Computed values

When vacancy-mediated Sn diffusion in ZrC (zirconium carbide) (space group Fm-3m) (substitutional on the C site, paired with V_C) is calculated with r2SCAN (remark: not checked against measurements; activation energies built on it missed their lab check), the barrier to long-range 3D migration is 3.19 eV and the energy of the highest solute–vacancy exchange transition state above the lowest-energy solute–vacancy pair is 2.32 eV.

We ran HISS on oxygen interstitial close to the amorphous Al2O3/amorphous In3GaZn2O8 interface (on the a-Al2O3 side, 1.3 Å from interface 1, bonds: 2 O at charge +2, 3 Al at charge -2) (remark: one site in one model; includes a wider rearrangement of the stack; the defect moves or rebonds away from this site; not converged with the cell's size; its depth differs with its charge; the same calculation in HSE06 missed its lab check) and found that its (0/-2) charge transition level above the a-In3GaZn2O8 VBM is 2.34 eV.

We ran r2SCAN on HSE06 geometries on a defect pair of substitutional Ti on the Mg site and the H interstitial in MgO (magnesium oxide) (spin-1/2 center with charge 0, near-Cs symmetry) and found that its total spin population on the H atoms is 0.01 electrons, its total spin population on the Mg atoms is 0.02 electrons, its total spin population on the O atoms is 0.09 electrons and its total spin population on the Ti atoms is 0.89 electrons.

When an O atom (in C5H7CuO2; bonded to C and Cu; one of 2 alike) of the adsorbed product of the step Si-H* + Cu(acac)2 → Si-Cu(acac)* + Hacac on silicon (100) surface in the 2×1 reconstruction with one hydrogen atom bonded to each dimer atom (areal coverage of 0.85 per square nanometer) is calculated with HSE06 ΔSCF on r2SCAN+rVV10 geometries (remark: its lab check passed, but had no case like this; the product may have lower forms), the O 1s binding energy (referenced to the vacuum level of the adsorbate-free surface, calibrated to one measured line) is 535.61 eV.

When an isolated [110] wire in vacuum, 0.77 nm in diameter, of AuAl2 (purple plague) (space group Fm-3m) (11-atom Al7Au4 repeat unit) is calculated with RPBE on rescaled r2SCAN geometries, the Fermi-level DOS per atom is 0.393 states/(eV atom).

When a C atom (bonded to H and 2 C; C-C 1.38 to 1.43 Å) of intact adsorbed Pt(MeCp)Me3 on bare GaAs(110) (coverage 0.74 per nm²) is calculated with r2SCAN ΔSCF on r2SCAN+rVV10 geometries (remark: not checked against measurements; partly dissociated, with a bond stretched by over 18%), the core-level C 1s binding-energy shift (relative to C bonded to H, 2 C and Pt in gaseous Pt(MeCp)Me3, 1.41, 1.43 and 2.33 Å from its heavy neighbours) is -1.23 eV, the initial-state part of the C 1s shift (relative to C bonded to H, 2 C and Pt in gaseous Pt(MeCp)Me3, 1.41, 1.43 and 2.33 Å from its heavy neighbours) is 0.36 eV and the final-state (screening) part of the C 1s shift (relative to C bonded to H, 2 C and Pt in gaseous Pt(MeCp)Me3, 1.41, 1.43 and 2.33 Å from its heavy neighbours) is -1.59 eV.

We ran HSE06 on r2SCAN geometries on an In atom (bonded to 5 O; 3.91 Å from the defect) at interstitial H (charge -1; as H on metal; nearest metals Zn at 1.6 Å, In at 1.8 Å, Zn at 2.3 Å, Zn at 3.3 Å and In at 3.4 Å) in a-InZnO (In:Zn = 1:2) (remark: such values missed their lab check, which had only other elements; a learned potential made the glass; usually not the lowest form at this charge) and found that its C_Q(¹¹⁵In) is 225 MHz.

When Hf0.5Zr0.5O2:Sc,P (6.25 and 6.25 cat%, respectively) in the monoclinic P21/c phase (zero stress, one Hf14Zr14Sc2P2O64 special quasirandom structure (SQS)) is calculated with r2SCAN+rVV10, the density (ρ) is 7.364 g/cm³ and the effective polar phonon wavenumber is 341 1/cm.

We ran BEEF-vdW on rev-vdW-DF2 geometries on an ordered monolayer of the carboxylic acid C13H10O2 (R-COOH → RCOO* + ½ H2, R = biphenyl-4-yl) on bare Ir(111) (5.24 molecules per nm², 2 per cell) (remark: not checked against measurements; a thicker slab probably binds a little more strongly) and found that its reaction energy per molecule relative to the uncoated surface and gas-phase molecules (negative = favorable) is -0.55 eV.

When HfO2:Ca,Mo (3.12 and 3.12 cat%, respectively) in the monoclinic P21/c phase (zero stress, one Hf30CaMoO64 special quasirandom structure (SQS)) is calculated with PBEsol (remark: not checked against measurements), the short lattice constant of the pseudocubic cell is 5.101 Å, the pseudocubic lattice parameter b_pc, with a_pc ≤ b_pc ≤ c_pc is 5.180 Å and the longest pseudocubic lattice parameter is 5.269 Å.

We ran r2SCAN on a (100)-oriented surface of HfSi2 (hafnium disilicide) (space group Cmcm) (C49, c < a < b, 16.5 Å slab, 1×1 in-plane cell, relaxed, split within one atomic plane, 1 Hf plus 1 Si per cell outermost on one side and 1 Hf plus 3 Si on the other, side with 1 Hf plus 3 Si per cell outermost, Hf lying 1.16 Å under the outermost atom) (remark: r2SCAN probably overstates the clean faces' magnetism) and found that its vertical shift from the bulk lattice site (positive towards the vacuum) is -0.26 Å, its lateral displacement relative to the bulk-terminated position is 0.05 Å, its Bader charge is 1.34 e, its nearest Hf–Si separation is 2.606 Å and its on-site magnetic moment m is 0.01 μ_B.

When the etch step (*O)2SiF2 + HCl(g) → (*O)SiClF2 + *OH (HCl breaking the Si-O back bond; once the site has reacted with 1 HF) on α-cristobalite SiO2(101) at 4.9 NH2/nm² (1.63 nm² supercell) is calculated with transition-state theory on HSE06-D3(BJ)//r2SCAN+rVV10 with a ωB97M-V cluster correction (remark: r2SCAN+rVV10 missed its lab check on barriers; the surface is metastable, as it has a lower form), the log base 10 of the number of barrier crossings per second per open site from the gas at 25 °C and 1 Torr is -16.7, the log base 10 of the number of barrier crossings per second per open site from the gas at 250 °C and 1 Torr is -8.7 and the log base 10 of the number of barrier crossings per second per open site from the gas at 600 °C and 1 Torr is -4.3.

When the product complex of the gas-phase ligand exchange SiH2(CH3)(N(CH3)2) + Al(CH3)3 → SiH(CH3)2(N(CH3)2) + AlH(CH3)2 (in the singlet electronic state) is calculated with PW6B95-D3(BJ)//ωB97X-D3(BJ) (remark: not checked against measurements), the enthalpy relative to the separated reactants at 298 K is -111.0 kJ mol⁻¹.

When Cr at the hcp Ru (21-31) twin grain boundary (Ru substitutional site, 0.9 Å off the boundary plane, 1 solute/0.93 nm²) is calculated with r2SCAN (remark: this method missed its lab check), the segregation energy relative to a substitutional site in bulk Ru (negative = favorable segregation) is -0.26 eV.

We ran ωB97M-V/SMD//B3LYP-D4 with no outer waters on the aqueous conversion of [Ru(C6H5O7)(OH)(H2O)2] (octahedral, triplet, ligand bound by 1 alcohol O and 2 carboxyl O, protonated at carboxyl O) to [Ru(C6H6O7)(OH)2(H2O)] (trigonal bipyramidal, singlet, ligand bound by 1 alcohol O and 1 carboxyl O, protonated at carboxyl O ×2) (balanced by liquid water; ligand, in any protonation state: citrate) (remark: not checked against measurements) and found that its standard free energy change ΔG° at 25 °C is 17.2 kJ mol⁻¹.

When the reaction SiH4(g) → SiH3* + H* (dissociative adsorption; SiH3 goes to the Al atom and H to the N atom) at two top atoms that face each other across a trough (bare Al and bare N) on bare AlN(10-10) surface (surface cell area 1.23 nm²) is calculated with transition-state theory on RPBE//r2SCAN+rVV10 (remark: r2SCAN+rVV10 missed its lab check on barriers), the decadic logarithm of the rate per available site in 1/s, from the gas phase over the barrier, at 1 Torr and 1100 °C is 1.5, the decadic logarithm of the rate per available site in 1/s, from the gas phase over the barrier, at 1 Torr and 1350 °C is 1.9 and the decadic logarithm of the rate per available site in 1/s, from the gas phase over the barrier, at 1 Torr and 1600 °C is 2.2.